Relaxed structures from a DFT study of N2 adsorbed on θ-TaN(0001), with a full layer of NH in the places of the next N

They can include metastable forms and reference structures, such as a clean host or a free molecule. Learned potentials proposed many of the starting structures, and made any amorphous part.

A slab (H12N50Ta48), relaxed in r2SCAN+rVV10 with the first 36 atoms held:
110
Lattice="10.1499 0 0 -5.0749 8.79 0 0 0 28" pbc="T T F"
Ta 0 0 5
Ta 5.075 0 5
Ta 2.537 1.465 5
Ta 7.612 1.465 5
Ta 0 2.93 5
Ta 5.075 2.93 5
Ta -2.537 4.395 5
Ta 2.537 4.395 5
Ta 0 5.86 5
Ta 5.075 5.86 5
Ta -2.537 7.325 5
Ta 2.537 7.325 5
N 3.383 0 6.44
N 8.458 0 6.44
N 0.846 1.465 6.44
N 5.921 1.465 6.44
N -1.692 2.93 6.44
N 3.383 2.93 6.44
N 0.846 4.395 6.44
N 5.921 4.395 6.44
N -1.692 5.86 6.44
N 3.383 5.86 6.44
N -4.229 7.325 6.44
N 0.846 7.325 6.44
Ta 0 0 7.88
Ta 5.075 0 7.88
Ta 2.537 1.465 7.88
Ta 7.612 1.465 7.88
Ta 0 2.93 7.88
Ta 5.075 2.93 7.88
Ta -2.537 4.395 7.88
Ta 2.537 4.395 7.88
Ta 0 5.86 7.88
Ta 5.075 5.86 7.88
Ta -2.537 7.325 7.88
Ta 2.537 7.325 7.88
N 3.383 0 9.313
N 8.458 -0.001 9.313
N 0.845 1.464 9.313
N 5.92 1.465 9.313
N -1.692 2.929 9.313
N 3.383 2.93 9.313
N 0.845 4.395 9.313
N 5.921 4.395 9.313
N -1.692 5.86 9.313
N 3.383 5.86 9.313
N -4.229 7.324 9.313
N 0.845 7.324 9.313
Ta 2.537 1.464 10.77
Ta 7.611 1.463 10.77
Ta -0.001 2.929 10.77
Ta 5.074 2.929 10.77
Ta 2.537 4.394 10.77
Ta 7.612 4.394 10.77
Ta -0.001 5.859 10.771
Ta 5.074 5.859 10.77
Ta -2.538 7.324 10.77
Ta 2.537 7.323 10.77
Ta -0.001 8.789 10.77
Ta 5.074 8.788 10.77
N 3.382 -0.001 12.175
N 0.845 1.464 12.175
N 5.92 1.464 12.175
N 3.383 2.929 12.175
N 8.457 2.929 12.175
N 0.845 4.394 12.176
N 5.92 4.394 12.175
N -1.692 5.859 12.176
N 3.383 5.859 12.175
N -4.229 7.324 12.175
N 0.845 7.324 12.176
N 3.383 8.789 12.175
Ta 2.536 1.464 13.638
Ta 7.611 1.463 13.638
Ta -0.002 2.928 13.636
Ta 5.074 2.928 13.638
Ta 2.537 4.394 13.638
Ta 7.612 4.393 13.637
Ta 0 5.858 13.642
Ta 5.075 5.858 13.638
Ta -2.538 7.324 13.638
Ta 2.537 7.323 13.638
Ta -0.002 8.788 13.637
Ta 5.074 8.788 13.638
N 3.384 0.002 14.872
N 8.459 0.001 14.872
N 0.846 1.466 14.872
N 5.921 1.466 14.872
N -1.691 2.931 14.871
N 3.384 2.931 14.872
N 0.848 4.392 14.871
N 5.921 4.396 14.872
N -1.694 5.861 14.872
N 3.385 5.861 14.872
N -4.229 7.326 14.872
N 0.848 7.329 14.872
H 3.39 0.008 15.884
H 8.462 0.008 15.884
H 0.848 1.473 15.883
H 5.925 1.47 15.884
H -1.684 2.938 15.883
H 3.388 2.935 15.884
H 0.853 4.374 15.882
H 5.925 4.4 15.884
H -1.711 5.863 15.883
H 3.39 5.867 15.884
H -4.226 7.333 15.884
H 0.856 7.359 15.883
N -0.095 5.32 18.102
N 0.062 6.402 18.108

A slab (H12N50Ta48), relaxed in r2SCAN+rVV10 with the first 36 atoms held:
110
Lattice="10.1499 0 0 -5.0749 8.79 0 0 0 28" pbc="T T F"
Ta 0 0 5
Ta 5.075 0 5
Ta 2.537 1.465 5
Ta 7.612 1.465 5
Ta 0 2.93 5
Ta 5.075 2.93 5
Ta -2.537 4.395 5
Ta 2.537 4.395 5
Ta 0 5.86 5
Ta 5.075 5.86 5
Ta -2.537 7.325 5
Ta 2.537 7.325 5
N 3.383 0 6.44
N 8.458 0 6.44
N 0.846 1.465 6.44
N 5.921 1.465 6.44
N -1.692 2.93 6.44
N 3.383 2.93 6.44
N 0.846 4.395 6.44
N 5.921 4.395 6.44
N -1.692 5.86 6.44
N 3.383 5.86 6.44
N -4.229 7.325 6.44
N 0.846 7.325 6.44
Ta 0 0 7.88
Ta 5.075 0 7.88
Ta 2.537 1.465 7.88
Ta 7.612 1.465 7.88
Ta 0 2.93 7.88
Ta 5.075 2.93 7.88
Ta -2.537 4.395 7.88
Ta 2.537 4.395 7.88
Ta 0 5.86 7.88
Ta 5.075 5.86 7.88
Ta -2.537 7.325 7.88
Ta 2.537 7.325 7.88
N 3.383 -0.001 9.313
N 8.458 -0.001 9.313
N 0.845 1.464 9.313
N 5.92 1.465 9.313
N -1.692 2.929 9.313
N 3.383 2.929 9.313
N 0.845 4.395 9.313
N 5.92 4.394 9.313
N -1.692 5.859 9.313
N 3.383 5.86 9.313
N -4.229 7.324 9.313
N 0.845 7.324 9.313
Ta 2.537 1.464 10.77
Ta 7.611 1.464 10.77
Ta -0.001 2.929 10.77
Ta 5.074 2.929 10.771
Ta 2.537 4.394 10.77
Ta 7.611 4.393 10.77
Ta -0.001 5.859 10.77
Ta 5.074 5.858 10.77
Ta -2.538 7.323 10.77
Ta 2.536 7.324 10.77
Ta -0.001 8.789 10.77
Ta 5.074 8.789 10.77
N 0.845 1.464 12.175
N 5.92 1.464 12.176
N -1.692 2.929 12.175
N 3.383 2.929 12.176
N 0.845 4.394 12.175
N 5.92 4.394 12.176
N -1.692 5.859 12.175
N 3.382 5.86 12.174
N 0.845 7.324 12.175
N 5.92 7.324 12.175
N -1.693 8.789 12.175
N 3.383 8.789 12.175
Ta 2.537 1.462 13.637
Ta 7.611 1.464 13.637
Ta 0 2.928 13.638
Ta 5.074 2.928 13.642
Ta 2.537 4.394 13.636
Ta 7.611 4.392 13.637
Ta -0.001 5.858 13.638
Ta 5.073 5.858 13.636
Ta -2.539 7.322 13.638
Ta 2.536 7.324 13.638
Ta -0.002 8.788 13.637
Ta 5.074 8.788 13.638
N 3.383 0 14.871
N 8.459 0.001 14.871
N 0.846 1.466 14.871
N 5.923 1.462 14.871
N -1.69 2.931 14.871
N 3.38 2.931 14.871
N 0.847 4.396 14.871
N 5.922 4.399 14.871
N -1.691 5.861 14.871
N 3.384 5.861 14.87
N -4.229 7.325 14.871
N 0.846 7.326 14.871
H 3.388 0.003 15.883
H 8.461 0.006 15.883
H 5.942 1.445 15.883
H 0.848 1.471 15.883
H -1.686 2.933 15.883
H 3.358 2.945 15.882
H 0.852 4.402 15.883
H 5.932 4.428 15.882
H -1.686 5.867 15.883
H 3.388 5.863 15.882
H -4.227 7.331 15.883
H 0.851 7.332 15.883
N 5.373 2.52 18.107
N 4.738 3.41 18.069

A slab (H12N50Ta48), relaxed in rev-vdW-DF2 with the first 36 atoms held:
110
Lattice="10.1844 0 0 -5.0922 8.8199 0 0 0 28.0952" pbc="T T F"
Ta 0 0 5.017
Ta 5.092 0 5.017
Ta 2.546 1.47 5.017
Ta 7.638 1.47 5.017
Ta 0 2.94 5.017
Ta 5.092 2.94 5.017
Ta -2.546 4.41 5.017
Ta 2.546 4.41 5.017
Ta 0 5.88 5.017
Ta 5.092 5.88 5.017
Ta -2.546 7.35 5.017
Ta 2.546 7.35 5.017
N 3.394 0 6.462
N 8.487 0 6.462
N 0.849 1.47 6.462
N 5.941 1.47 6.462
N -1.698 2.94 6.462
N 3.395 2.94 6.462
N 0.849 4.41 6.462
N 5.941 4.41 6.462
N -1.698 5.88 6.462
N 3.394 5.88 6.462
N -4.243 7.35 6.462
N 0.849 7.35 6.462
Ta 0 0 7.907
Ta 5.092 0 7.907
Ta 2.546 1.47 7.907
Ta 7.638 1.47 7.907
Ta 0 2.94 7.907
Ta 5.092 2.94 7.907
Ta -2.546 4.41 7.907
Ta 2.546 4.41 7.907
Ta 0 5.88 7.907
Ta 5.092 5.88 7.907
Ta -2.546 7.35 7.907
Ta 2.546 7.35 7.907
N 3.395 0 9.345
N 8.487 0 9.345
N 0.849 1.47 9.345
N 5.941 1.47 9.345
N -1.698 2.94 9.345
N 3.395 2.94 9.345
N 0.849 4.41 9.345
N 5.941 4.41 9.345
N -1.698 5.88 9.345
N 3.394 5.88 9.345
N -4.244 7.35 9.345
N 0.848 7.35 9.345
Ta 10.184 -0.001 10.806
Ta 2.546 1.469 10.806
Ta 7.638 1.469 10.806
Ta -0.001 2.939 10.806
Ta 5.092 2.939 10.806
Ta 2.546 4.409 10.806
Ta 7.638 4.409 10.807
Ta -0.001 5.879 10.806
Ta 5.092 5.879 10.806
Ta -2.547 7.349 10.806
Ta 2.546 7.349 10.806
Ta -0.001 8.819 10.806
N 3.394 0 12.216
N 8.487 0 12.216
N 0.849 1.47 12.215
N 5.941 1.47 12.216
N -1.698 2.94 12.216
N 3.395 2.94 12.216
N 0.849 4.41 12.215
N 5.941 4.41 12.216
N -1.698 5.879 12.217
N 3.395 5.88 12.215
N 0.849 7.35 12.216
N -4.244 7.35 12.215
Ta -0.001 0 13.682
Ta 2.546 1.469 13.682
Ta 7.637 1.469 13.682
Ta 0 2.939 13.68
Ta 5.092 2.938 13.682
Ta 2.546 4.409 13.682
Ta 7.637 4.408 13.686
Ta -0.001 5.878 13.682
Ta 5.092 5.88 13.68
Ta -2.547 7.349 13.682
Ta 2.545 7.349 13.682
Ta -0.001 8.818 13.682
N 3.395 0.001 14.922
N 8.488 0.001 14.922
N 0.849 1.471 14.922
N 5.941 1.47 14.922
N -1.694 2.938 14.921
N 3.395 2.941 14.922
N 0.85 4.411 14.922
N 5.937 4.412 14.921
N -1.696 5.883 14.923
N 3.396 5.881 14.922
N -4.243 7.351 14.921
N 0.849 7.351 14.922
H 3.397 0.007 15.944
H 8.492 0.006 15.944
H 0.851 1.477 15.943
H 5.942 1.472 15.944
H -1.669 2.927 15.942
H 3.397 2.947 15.944
H 0.853 4.412 15.943
H 5.916 4.429 15.942
H -1.685 5.904 15.943
H 3.4 5.886 15.943
H -4.243 7.354 15.943
H 0.854 7.355 15.944
N -2.154 3.977 18.225
N 7.101 4.568 18.221

A slab (H12N50Ta48), relaxed in vdW-DF2 with the first 36 atoms held:
110
Lattice="10.427 0 0 -5.2135 9.03 0 0 0 28.7644" pbc="T T F"
Ta 0 0 5.137
Ta 5.214 0 5.137
Ta 2.606 1.505 5.137
Ta 7.82 1.505 5.137
Ta 0 3.01 5.137
Ta 5.214 3.01 5.137
Ta -2.606 4.515 5.137
Ta 2.606 4.515 5.137
Ta 0 6.02 5.137
Ta 5.213 6.02 5.137
Ta -2.606 7.525 5.137
Ta 2.606 7.525 5.137
N 3.475 0 6.616
N 8.689 0 6.616
N 0.869 1.505 6.616
N 6.083 1.505 6.616
N -1.738 3.01 6.616
N 3.475 3.01 6.616
N 0.869 4.515 6.616
N 6.083 4.515 6.616
N -1.738 6.02 6.616
N 3.475 6.02 6.616
N -4.345 7.525 6.616
N 0.869 7.525 6.616
Ta 0 0 8.095
Ta 5.214 0 8.095
Ta 2.606 1.505 8.095
Ta 7.82 1.505 8.095
Ta 0 3.01 8.095
Ta 5.214 3.01 8.095
Ta -2.606 4.515 8.095
Ta 2.606 4.515 8.095
Ta 0 6.02 8.095
Ta 5.213 6.02 8.095
Ta -2.606 7.525 8.095
Ta 2.606 7.525 8.095
N 3.475 0 9.566
N 8.689 -0.001 9.566
N 0.869 1.504 9.566
N 6.082 1.504 9.566
N -1.738 3.01 9.566
N 3.475 3.01 9.566
N 0.869 4.514 9.566
N 6.082 4.514 9.566
N -1.738 6.019 9.566
N 3.475 6.019 9.566
N -4.345 7.525 9.566
N 0.869 7.525 9.566
Ta 10.426 -0.001 11.065
Ta 2.606 1.504 11.065
Ta 7.819 1.504 11.065
Ta -0.001 3.009 11.065
Ta 5.213 3.009 11.065
Ta 2.606 4.514 11.065
Ta 7.82 4.514 11.066
Ta -0.001 6.019 11.065
Ta 5.213 6.019 11.065
Ta -2.607 7.524 11.065
Ta 2.606 7.524 11.065
Ta -0.001 9.029 11.065
N 3.475 -0.001 12.506
N 8.689 -0.001 12.506
N 0.869 1.504 12.506
N 6.082 1.504 12.507
N -1.738 3.01 12.507
N 3.476 3.009 12.506
N 0.869 4.514 12.506
N 6.082 4.514 12.507
N -1.739 6.019 12.507
N 3.475 6.02 12.506
N -4.345 7.525 12.506
N 0.868 7.524 12.506
Ta 10.426 -0.001 14.01
Ta 2.606 1.504 14.011
Ta 7.819 1.504 14.01
Ta 0 3.009 14.009
Ta 5.213 3.008 14.011
Ta 2.607 4.514 14.01
Ta 7.819 4.513 14.014
Ta -0.001 6.018 14.01
Ta 5.213 6.019 14.008
Ta -2.608 7.524 14.009
Ta 2.606 7.524 14.011
Ta -0.001 9.028 14.01
N 3.476 0 15.26
N 8.69 0.001 15.26
N 0.869 1.506 15.26
N 6.082 1.504 15.26
N -1.735 3.007 15.26
N 3.476 3.011 15.26
N 0.87 4.515 15.26
N 6.079 4.517 15.26
N -1.737 6.023 15.26
N 3.476 6.021 15.26
N -4.345 7.526 15.259
N 0.869 7.526 15.26
H 3.476 0.004 16.277
H 8.693 0.004 16.277
H 0.869 1.51 16.277
H 6.084 1.505 16.277
H -1.716 2.993 16.276
H 3.476 3.014 16.277
H 0.873 4.515 16.277
H 6.061 4.531 16.276
H -1.73 6.046 16.276
H 3.48 6.024 16.277
H -4.343 7.526 16.276
H 0.872 7.529 16.277
N 7.437 4.851 18.507
N -2.194 4.091 18.551
